1. gas-phase electron-impact dissociative ionization CF$_{3}$CHFCHF$_{2}$ + e⁻ → CF$_{3}$⁺ + CHF$_{2}$CHF + 2e⁻, parent molecule: 1,1,1,2,3,3-hexafluoropropane: ωB97M-V//ωB97X-D3(BJ) minimum energy thermochemically required for the reaction at 0 K 12.98 eV
2. gas-phase transition structure for the formation of Si(CH$_{3}$)$_{3}$(OSi(OSiH$_{3}$)$_{3}$) and CH$_{3}$OH from Si(CH$_{3}$)$_{3}$(OCH$_{3}$) and Si(OH)(OSiH$_{3}$)$_{3}$, singlet path; second reactant: a molecular model of a lone silanol; surface modeled: silica: ωB97X-D3(BJ) incipient H–O bond distance 1.04 Å, Mayer bond index for the forming H-O bond 0.74
3. EtCOOH adsorbed on amorphous SiO2 with 4.1 OH per nm², undissociated, 0.69 molecules/nm²: r²SCAN+rVV10 (remark: this method missed its lab check; one small patch, and a learned potential made the glass; the surface is metastable, as it has a lower form) E$_{ads}$ (negative for stable adsorption) -1.18 eV
4. sinoite (disilicon dinitride oxide), (V$_{N}$–H$_{i}$) defect complex, C1 geometry, q = -2: HSE06 at r²SCAN's lattice hydrogen–silicon bond distance in the defect center 1.571 Å
5. Mg and V co-doped wurtzite AlN (4.17% and 2.08% of cation sites, respectively), stress-free, single Al$_{45}$Mg$_{2}$VN$_{48}$ special quasirandom structure, collective polarization reversal through the hexagonal-BN-like intermediate: LDA (remark: the same calculation in r2SCAN+rVV10 missed its lab check; real films switch at far lower fields) forward intrinsic coercive field (maximum-slope estimate from the switching path) 24.7 MV/cm, intrinsic E$_{c}$ from the steepest slope of the path (backward) 24.6 MV/cm
6. reaction NbF₅* + SiI₃* → NbF₄* + SiFI₃* on the Si-terminated NbSi₂(101̄2) surface: harmonic transition-state theory on rev-vdW-DF2 (remark: this method missed its lab check on barriers; further bonds break past the saddle) log₁₀(k$_{1}$/s⁻¹), forward step, per site with θ = 1 for each adsorbed reactant, T = 200 °C 7.2, log₁₀(k$_{1}$/s⁻¹), forward step, per site with θ = 1 for each adsorbed reactant, T = 300 °C 8.0, log₁₀(k$_{1}$/s⁻¹), forward step, per site with θ = 1 for each adsorbed reactant, T = 400 °C 8.5, log10 of the reverse rate constant in s⁻¹ at 300 °C, per site at unit coverages 9.4
7. the reaction H2O* → OH* + H* on Mo(110) precovered with 2.3 (Cp) per nm², 1.75 nm² cell: RPBE//rev-vdW-DF2 (remark: any barrier to entering the layer is left out) transition-state level on the energy profile, with the gas-phase reactant as zero 0.44 eV
8. loss of one H atom from adsorbed PH$_{3}$ to the surface, forming PH$_{2}$* and H*, on Si-terminated NiSi$_{2}$(111): r²SCAN+rVV10//rev-vdW-DF2 (remark: not checked against measurements) reaction energy with each species adsorbed separately -0.74 eV
9. diamond cubic Si (Fd-3m), Se on Si's site next to interstitial H, charge +1, C3v symmetry, local vibrational mode: the 2nd highest of 2, a bend or wag of H across its bond to Si, 2-fold degenerate: PBEsol at r²SCAN's lattice harmonic mode frequency ω (64-site supercell, Brillouin zone sampled at one point) 734 cm⁻¹
10. the gas-phase reaction RuO3 → RuO2 + O: PBE0-D3(BJ) (remark: not checked against measurements) BDE at 298 K 404.9 kJ/mol, entropy change of the reaction at 298 K and 1 bar 140 J/(mol K)
11. amorphous mixed oxide of indium, gallium and zinc in the atomic proportions 2:2:1, Ga atom (bonded to 4 O at 1.84 to 1.86 Å), defect-free quenched configuration #5: r²SCAN with semicore states (remark: such values missed their lab check; a learned potential made the glass) gallium-71 quadrupolar coupling C_Q -8.1 MHz
12. monoclinic hafnium zirconate (HfZrO$_{4}$) (P2$_{1}$), point defect Si$_{Hf}$, alloy with an ordered atomic arrangement: r²SCAN (remark: this charge state isn't settled) Q$_{Bader}$(Si), q = +4 3.31 e, Q$_{Bader}$(Si), q = +3 3.31 e, Q$_{Bader}$(Si), q = +2 3.30 e, Q$_{Bader}$(Si), q = +1 3.30 e
13. amorphous mixed oxide of indium, gallium and zinc in the atomic proportions 1:4:1, Ga atom (bonded to 4 O at 1.83 to 1.96 Å), defect-free quenched configuration #2: r²SCAN (remark: such values missed their lab check; a learned potential made the glass) gallium-71 quadrupolar coupling C_Q 22.6 MHz, EFG tensor asymmetry 0.21
14. Si nitride Si-N scission by HCl (Si(OH)$_{3}$-N(SiH$_{3}$)$_{2}$ cluster, aqueous phase), 3 more waters included explicitly, 1 mol dm⁻³ etchant with its components already associated, proceeds associatively, not by the lowest path found: LC-ωPBE-D3(BJ)/SMD//B3LYP-D4 (remark: this method missed its lab check; ωB97M-V's Si-N barriers are far below those from measured etch rates) ΔG‡(25 °C, largest rise from reactants or any earlier minimum) 60.2 kJ/mol
15. H$_{2}$PO$_{4}$⁻-promoted hydrolytic scission of the Si–N bond of the Si3N4 model cluster SiF$_{3}$-NHSiH$_{3}$ in water, microsolvated by 3 extra waters, 1 mol/L etchant, associative route: ωB97M-V/SMD//B3LYP-D4 (remark: this method missed its lab check) electronic energy of the sixth intermediate relative to the separated reactants (adduct) -101.2 kJ/mol, electronic energy of the seventh transition state relative to the separated reactants (H transfer) -97.7 kJ/mol, electronic energy of the seventh intermediate relative to the separated reactants (adduct) -102.3 kJ/mol, electronic energy of the eighth transition state relative to the separated reactants (Si-N breaks) -60.3 kJ/mol, E$_{el}$(product complex) − E$_{el}$(separated reactants) -111.2 kJ/mol
16. β-Si$_{3}$N$_{4}$(0001) slab terminated by 6.0 NH$_{2}$ and 6.0 NH per square nanometer of surface, Cl atom (in Cl2Hf; bonded to Hf; one of 2 alike) of the adsorbed product of the step N-H* + N-HfCl3* → (N)2HfCl2* + HCl (earlier: HfCl4 binds at N-H and loses Cl as HCl), adsorbate coverage of 0.67 per nm²: HSE06 ΔSCF on r²SCAN+rVV10 geometries (remark: its lab check passed, but had no case like this; the product may have lower forms) Cl 2p3/2 BE (vs. E$_{vac}$ of the adsorbate-free surface, one-point calibration to experiment) 202.16 eV
17. dissociation of gaseous CaF$_{2}$⁺ into CaF and F⁺: ωB97M-V//ωB97X-D3(BJ) (remark: not checked against measurements) D(0 K) 12.58 eV
18. isolated neutral Nb–Sb atom pair, lowest-energy state found, with respect to the isolated atoms: scalar-relativistic r²SCAN (remark: not checked against measurements) energy relative to the separated atoms at R = 0.8 Å 603.5 eV, energy relative to the separated atoms at R = 0.9 Å 375.6 eV, energy relative to the separated atoms at R = 1 Å 244.3 eV, energy relative to the separated atoms at R = 1.1 Å 163.2 eV, energy relative to the separated atoms at R = 1.2 Å 110.4 eV, energy relative to the separated atoms at R = 1.3 Å 74.45 eV
19. cubic platinum (Pt) (Fm$\bar{3}$m), under (001)[110] shear, all other stress components relaxed: r²SCAN (remark: not checked against measurements; a lower, probably false magnetic state was set aside; sensitive to the electronic smearing; in r2SCAN an instability sets in before the peak) shear strain (engineering) at peak stress 14 %
20. antiperovskite AlLa$_{3}$N, cell and coordinates from the r²SCAN meta-GGA: r²SCAN + SOC (remark: without dispersion, so weakly bound layers or chains may lie too far apart) average Fermi velocity 4.90 ×10⁵ m/s
21. H_O in low-density a-InGaZnO$_{4}$ (5.24 g/cm³), site-averaged: HSE06 + transition-state theory with r²SCAN prefactors (remark: a learned potential made the glass; not checked against measurements) base-10 logarithm of the transition-state-theory rate (per second) for metal-bound H to hydroxyl conversion over the lowest barrier, q = +1, 100 °C -3.6, base-10 logarithm of the transition-state-theory rate (per second) for metal-bound H to hydroxyl conversion over the lowest barrier, q = +1, 250 °C 1.2, base-10 logarithm of the transition-state-theory rate (per second) for metal-bound H to hydroxyl conversion over the lowest barrier, q = +1, 400 °C 4.0
22. disordered RuO2 layer on Ru(0001), with 3.8 OH per nm² (a model of ruthenium's native oxide), reaction [C2H3O2]* + HfCl4 → Cl* + [C2H3O2]HfCl3* at a full inhibitor layer of acetic acid (bound by AcOH + OH* → C2H3O2* + H2O; 3.8 per nm²), 1.57 nm² cell: optB88-vdW//r²SCAN+rVV10 (remark: not checked against measurements; from a constrained structure, not a true saddle; its electronic state is in doubt; one patch of a glass that a learned potential made) ΔE$_{TS}$ (vs. separated reactants) 0.11 eV, barrier height measured from the adsorbed state 1.99 eV
23. tetragonal copper dialuminide (CuAl$_{2}$) (I4/mcm), point defect Ta$_{Al}$: r²SCAN (remark: not checked against measurements) E$_{sol}$(Ta), μ_Ta = E$_{bulk}$(Ta), μ_Al = E$_{bulk}$(Al) 0.38 eV
24. nonpolar orthorhombic Pbcn polymorph of HfO$_{2}$ at an Ti cation fraction of 6.25%, film constrained in plane to the (001) net of the polar phase, biaxially strained by -2%, own lowest-energy orientation, alloy modeled by one Hf$_{30}$Ti$_{2}$O$_{64}$ SQS: r²SCAN (remark: not checked against measurements) shortest cell edge in the pseudocubic setting 4.911 Å, middle pseudocubic lattice parameter 5.137 Å, pseudocubic long-axis length 5.728 Å
25. Zr-substituted rutile TiO$_{2}$ (5 Zr_Ti per 8-f.u. cell), one fully relaxed SQS cell, Imm2, axes of the ideal rutile cell, a ≤ b: PBEsol on r²SCAN+rVV10 geometries (remark: not checked against measurements) mean Born dynamical charge of titanium in the a direction 5.38 e, average Z*$_{bb}$(Ti) 5.38 e, site-averaged BEC of Ti along c 6.73 e, mean Born dynamical charge of zirconium in the a direction 5.73 e, average Z*$_{bb}$(Zr) 5.73 e, site-averaged BEC of Zr along c 6.76 e
26. AlN(10-10), with one F on each top Al and one H on each top N, after replacing 6.5 N per nm² by 3 F each, 0.93 nm² supercell: r²SCAN+rVV10 (remark: a rebuilt layer, which a real surface needn't reach) q_F from Bader charge analysis, averaged over added F with 2 Al in the first coordination shell -0.91 e, mean F-Al bond length for added F bonded to 2 Al 1.830 Å
27. bare ruthenium(0001), full inhibitor layer of hexafluoroacetylacetone (enol) (bound by Hhfac → C5HO2F6* + ½ H2), surface cell area 1.57 nm², 2.5 molecules nm⁻²: r²SCAN+rVV10 average O-Ru bond length to the surface 2.15 Å, average C-Ru bond length to the surface 2.24 Å, mean net Bader charge of the largest adsorbed fragment per molecule -1.22 e, Δμ$_{z}$ of the cell relative to the uninhibited surface, with z along the outward normal and positive meaning positive end outward -0.36 e Å
28. unsupported 8-cation-layer (110) slab cleaved from ferroelectric o-ZrO$_{2}$ (Pca21), polar axis [001], H$_{2}$O-covered surfaces (2 H$_{2}$O/37 Å² each): r²SCAN+rVV10 (remark: not checked against measurements) average metal–OH bond length of surface μ_3-OH 2.28 Å, mean Bader charge q$_{B}$ of surface OH species shared by 3 metal centres -0.70 e
29. monoclinic (P21/c) HfO2 with Sc on 6.25% of the cation sites and compensating vacancies on 1.56% of the O sites, clamped to the polar phase's (001) plane at +3% biaxial strain, in its own lowest orientation, one quasi-random Hf30Sc2O63 cell: r²SCAN+rVV10 ρ 9.619 g cm⁻³, effective polar phonon frequency 337 cm⁻¹
30. zero-bias MIM junction of FE Hf$_{0.5}$Zr$_{0.5}$O$_{2}$(111) (Pca2_1) with Ru(0001) on both sides, 6 cation planes thick, ordered alloy, hcp Ru strained to fit the film, abrupt single-domain model, polarization counted from cubic fluorite, with 1/2 O added for each outermost cation at its top interface, at the bottom electrode: PBEsol on r²SCAN+rVV10 geometries (remark: the same calculation in r2SCAN+rVV10 missed its lab check; includes any change in the interface's bonding) Φ$_{n}$(P away from electrode) − Φ$_{n}$(P toward electrode) -0.15 eV
31. Cl-adsorbed OsAl(110) surface in the CsCl structure, 1 Cl atom per cell, 102 Å² surface supercell: r²SCAN + Boltzmann transport (remark: this method missed its lab check on pure metals; the bare face reconstructs in this cell) surface diffuseness 1 − p (0 = fully specular) 0.678, resistivity size-effect coefficient per surface, Δρ × t, thick-film limit, average over current directions 7.42 μΩ cm nm, resistivity size-effect coefficient per surface, Δρ × t, thick-film limit, transport along [001] 3.47 μΩ cm nm, resistivity size-effect coefficient per surface, Δρ × t, thick-film limit, transport along [1$\bar{1}$0] 11.37 μΩ cm nm, diffuse scattering cross section per defect 10.1 Å², Δ(ρt) relative to the clean surface, per defect per nm² 1.11 μΩ cm nm
32. a free-standing (010) film of 6 cation layers cut from polar orthorhombic (Pca21) HfO2, polar axis c, with 3 H2O taken up on each face per 26 Å² cell: r²SCAN+rVV10 (remark: not checked against measurements) fraction of the bulk polar displacement present at the slab centre, along the bulk polar direction 107 %, absolute in-plane polar displacement of the cations with respect to the anions at mid-film 0.308 Å, mid-film cation–anion polar displacement (out-of-plane magnitude) 0.000 Å